- hexagonal ZrReS₂Se₂ (P-6m2), in the WReS₂Se₂ lattice: DFT-LDA density of states within about 0.2 eV of the Fermi level 0.806 states/eV per atom
- δ′-LiAl₃ (Pm-3m), [001]–[110] shear strain: +2.25%: DFT (PBEsol) density of states within about 0.2 eV of the Fermi level 0.320 states/eV per atom, mean Fermi velocity 11.83 10⁵ m/s
- hexagonal Ti₂P₄Se (P-6m2): PW91 density of states within about 0.2 eV of the Fermi level 0.624 states/eV per atom
- tetragonal ReMoO₆ (P4mm), +3% [100] uniaxial strain, lateral dimensions fixed: DFT (r2SCAN) density of states within about 0.2 eV of the Fermi level 0.171 states/eV per atom
- CsCl-type TaMo: LDA (VWN) density of states within about 0.2 eV of the Fermi level 0.580 states/eV per atom, mean Fermi velocity 8.204 10⁵ m/s
- orthorhombic NbRu (Cmmm): DFT (r2SCAN) density of states within about 0.2 eV of the Fermi level 1.147 states/eV per atom, mean Fermi velocity 4.778 10⁵ m/s, energy relative to the CsCl type structure 106.2 meV/atom
- LaAlSi (I41md), on the lattice of LaAlGe: optB88-vdW (remark: doubtful) density of states within about 0.2 eV of the Fermi level 0.240 states/eV per atom
- Cu3Au-type TaIr₃: DFT (r2SCAN) density of states within about 0.2 eV of the Fermi level 0.315 states/eV per atom, mean Fermi velocity 6.536 10⁵ m/s
- NbWCSi (P4/mmm): LDA (VWN) density of states within about 0.2 eV of the Fermi level 0.605 states/eV per atom, mean Fermi velocity 5.339 10⁵ m/s
- tetragonal BaSnO₂Te (P4/mmm): DFT (PBEsol) (remark: doubtful) density of states within about 0.2 eV of the Fermi level 0.257 states/eV per atom
- tetragonal CoIrSi₄ (P4/mmm), in the CoNiSi₄ lattice: DFT-LDA density of states within about 0.2 eV of the Fermi level 0.319 states/eV per atom
- A15 V₃Pb: DFT-LDA density of states within about 0.2 eV of the Fermi level 1.559 states/eV per atom
- cubic GaSb₃N₄ (P-43m): PW91 density of states within about 0.2 eV of the Fermi level 0.451 states/eV per atom
- hexagonal WReTe₄ (P-6m2): rev-vdW-DF2 density of states within about 0.2 eV of the Fermi level 0.588 states/eV per atom
- orthorhombic AuIn₈Sb (C222): rSCAN density of states within about 0.2 eV of the Fermi level 0.424 states/eV per atom
- tetragonal Cu₂MnSnO₄ (I-42m): DFT (PBE) (remark: doubtful) density of states within about 0.2 eV of the Fermi level 0.376 states/eV per atom, spin polarisation near the Fermi level 63.58 %
- dhcp Al (P63/mmc): PBE+SOC density of states within about 0.2 eV of the Fermi level 0.407 states/eV per atom
- RuCo3 (R-3m): optB88-vdW density of states within about 0.2 eV of the Fermi level 1.380 states/eV per atom, mean Fermi velocity 3.043 10⁵ m/s, spin polarisation near the Fermi level -31.49 %, largest spin moment on one atom 1.559 μB
- trigonal SnGe₆Pb (P3m1): r²SCAN+rVV10 density of states within about 0.2 eV of the Fermi level 0.242 states/eV per atom
- tetragonal Pt₂CuAl (P4/mmm), uniaxial strain ∥ [110]: -1.5%: DFT-LDA density of states within about 0.2 eV of the Fermi level 0.191 states/eV per atom, mean Fermi velocity 5.838 10⁵ m/s, energy relative to the unstrained cell 2.618 meV/atom, uniaxial stress, positive in tension -4.342 GPa
- stannite Cu₂CoGeS₄: DFT (PBEsol) (remark: not the ground state) density of states within about 0.2 eV of the Fermi level 0.500 states/eV per atom, spin polarisation near the Fermi level -47.71 %, largest spin moment on one atom 1.854 μB
- rhombohedral Mg₄GaSb (R-3m): LAK density of states within about 0.2 eV of the Fermi level 0.131 states/eV per atom
- VS₂, 2D form, in the VSe₂ lattice: DFT (r2SCAN) (remark: doubtful) density of states within about 0.2 eV of the Fermi level 0.391 states/eV per atom
- Co3Cu3Sn2 (R-3m): vdW-DF-cx density of states within about 0.2 eV of the Fermi level 1.080 states/eV per atom, spin polarisation near the Fermi level -61.21 %, largest spin moment on one atom 1.504 μB
- Ta2CrSi6 (C222): r²SCAN+rVV10 density of states within about 0.2 eV of the Fermi level 0.367 states/eV per atom
- C11b NbSi2 (I4/mmm): DFT (r2SCAN) density of states within about 0.2 eV of the Fermi level 0.287 states/eV per atom, mean Fermi velocity 7.342 10⁵ m/s
- MoReSe4, sheet, +1.6% uniaxial strain in its plane, at right angles to a shortest lattice vector, other dimensions held: DFT (PBEsol) density of states within about 0.2 eV of the Fermi level 0.490 states/eV per atom
- tetragonal Cr₂CoPd (P4/mmm): PW91 (remark: doubtful) density of states within about 0.2 eV of the Fermi level 1.209 states/eV per atom, mean Fermi velocity 2.339 10⁵ m/s
- 1T-RhTe2 (P-3m1): r²SCAN+rVV10 density of states within about 0.2 eV of the Fermi level 0.520 states/eV per atom, mean Fermi velocity 6.399 10⁵ m/s
- orthorhombic Fe₃NiB₂ (Fmm2): AM05 density of states within about 0.2 eV of the Fermi level 0.859 states/eV per atom, spin polarisation near the Fermi level -18.92 %, largest spin moment on one atom 1.815 μB
- TiPtSTe₃, 2D form: DFT (PBE) density of states within about 0.2 eV of the Fermi level 0.244 states/eV per atom
- tetragonal Cu₂TiPd (P4/mmm), in the Cu₂ZrPd lattice: DFT-LDA density of states within about 0.2 eV of the Fermi level 1.150 states/eV per atom, mean Fermi velocity 2.437 10⁵ m/s